First-principles data

Ti2CuIn (P4/mmm) (on the lattice of Ti2PdIn) was studied in HSE (remark: doubtful), where its maximum atom-resolved spin moment equals 0.931 Bohr magnetons. Ba2RuTlO6 (Fm-3m) was studied in LDA (remark: not the ground state), where its maximum atom-resolved spin moment equals 1.792 Bohr magnetons. Pd3FeZn2 (P4/mmm) was studied in HSEsol, where its maximum atom-resolved spin moment equals 3.506 Bohr magnetons. Within HISS, NiSnO$_{3}$ (nickel stannate) (No. 148) is found to have a maximum atom-resolved spin moment of 1.781 Bohr magnetons.